First-principles data

The band of the O-H stretch of hydrogen-bonded OH bonded to Si (the higher in wavenumber of 2 such; one mode per cell) at the reacting site before the step Ge-O-H* + Hf(NMe2)4 → Ge-O-Hf(NMe2)3* + HNMe2 (earlier: GeCl4 binds at O-H and loses Cl as HCl, then H2O replaces the grafted group's Cl with OH, releasing HCl (three times)) on α-cristobalite SiO₂(101) surface with 4.9 single silanol groups per nm² (1.6 nm² supercell) was studied in rev-vdW-DF2 (remark: not checked against measurements), where its out-of-plane IR intensity per cell equals 170 km/mol.